Computed values

Crystal & Symmetry & System & Functional & Result \\
\hline
rhombohedral Li$_{2}$CuH & R$\bar{3}$m & - & DFT (r2SCAN) & line resistivity at 8 nm linewidth and 300 K (square cross-section, r2SCAN) 15.1 micro-ohm cm \\
cubic Th$_{3}$AlH & Pm$\bar{3}$m & - & DFT (r2SCAN) & total magnetic moment per atom 0.00 Bohr magnetons per atom \\
monoclinic La$_{4}$C$_{3}$Br$_{2}$ & C2/m & - & DFT (r2SCAN) & total magnetic moment per atom 0.00 Bohr magnetons per atom \\
Rb2LiVO4 & Cmc21 & - & DFT (r2SCAN) & highest Γ-point phonon frequency without LO–TO splitting 888 1/cm; Raman shift of the most intense peak 857 1/cm; differential Raman cross-section per unit volume of the most intense peak above 50 cm⁻¹ 75.5 10⁻⁹ per cm and steradian; total Raman efficiency S$_{tot}$ for shifts above 50 cm⁻¹ without LO lines 247.1 10⁻⁹ per cm and steradian; Raman peak area ratio A$_{strongest}$/A$_{total}$ for non-LO modes above 50 cm⁻¹ 31 % \\
rhombohedral PbCdF$_{6}$ & R$\bar{3}$ & - & DFT (r2SCAN) & V/N 15.6 Å^3/atom \\
hexagonal Li$_{5}$Pt & P6/mmm & - & DFT (r2SCAN) & modulus of elasticity in shear 10 GPa; Young's modulus of elasticity 26 GPa \\
rhombohedral LuAuO$_{2}$ & R$\bar{3}$m & temperature: 300, mass of: Au, mass: 107.9 & Boltzmann equation in r2SCAN, with Au's mass set to 107.9 & off-diagonal share of the phonon thermal conductivity at 300 K from r2SCAN Boltzmann transport with one atomic species assigned a different mass 1 %; four-phonon contribution to the total scattering rate of heat-carrying phonons at 300 K with one element's mass modified (BTE, r2SCAN) 25 %; mean free path above which phonons carry half of the heat at 300 K (Boltzmann transport equation, r²SCAN, altered mass for one element) 45.6 nm \\
SrCaTi2O6 & Pmc21 & - & G0W0 with spin-orbit coupling & calculated VBM–CBM gap 4.17 eV \\
monoclinic CaVO$_{2}$F$_{3}$ & Cc & - & DFT (r2SCAN) & volumetric mass density 3.10 g/cm^3; energy relative to the most stable decomposition products 23 meV per atom; E$_{coh}$ 5.47 eV atom⁻¹ \\
hexagonal ZrTi$_{2}$ & P6/mmm & - & DFT (r2SCAN) & ΔE$_{f}$ 0.03 eV atom⁻¹ \\
CaMg4GeSi2 & P4/mmm & - & DFT (r2SCAN) & highest Γ-point phonon frequency without LO–TO splitting 432 1/cm; minimum optical vibrational frequency 78 1/cm; vibrational frequency of calcium moving in phase with its own copies 115 1/cm \\
monoclinic SiB$_{3}$N$_{3}$H$_{4}$ & Cm & - & hybrid DFT (HSE06) & calculated lowest direct bandgap 5.94 eV \\